compound; case; functional; remark; E_⊥ in the film (normal to the film plane, negative if opposing P) [MV/cm]
a shorted capacitor of tetragonal (P4mm) BaTiO3 (001) between Pt(001) electrodes; 17 cation planes thick, ending in TiO2, at -1% biaxial strain, fcc Pt strained to fit the film, abrupt single-domain model; PBEsol on r²SCAN+rVV10 geometries; "not checked against measurements; sensitive to the k-mesh; carriers spilled into the film in r2SCAN+rVV10, so barriers and fields reflect a pinned band edge, not the interface"; -2.0
metal-ferroelectric-metal stack of (001)-oriented P4mm PbTiO3 and Pt(001) electrodes at zero bias; 17 cation planes thick, ending in TiO2, fcc Pt strained to fit the film, abrupt single-domain model, with Hf in place of all the outermost cations at its top interface, polarized toward the top interface; r²SCAN+rVV10; not checked against measurements; 1.8